{"compound": "tetragonal SnCuCa", "space_group": "P4/nmm", "method": "SevenNet-l3i5 (machine-learned potential)", "lowest optical phonon frequency at Γ (imaginary shown as negative) [cm-1]": 25.90}
{"compound": "monoclinic SiO2", "space_group": "Cc", "method": "DFT (r2SCAN)", "shortest bond length from Si to its first coordination sphere [angstrom]": 1.603, "largest Si–ligand distance in the first coordination shell [angstrom]": 1.614}
{"compound": "tetragonal Mg4BaGe2Si", "space_group": "P4/mmm", "method": "PBEsol+D3(BJ)", "density of states within about 0.2 eV of the Fermi energy [states/eV per atom]": 0.206}
{"compound": "monoclinic Sn3Ca2O8", "space_group": "C2/m", "method": "hybrid DFT (HSE06)", "calculated bandgap energy [eV]": 4.37}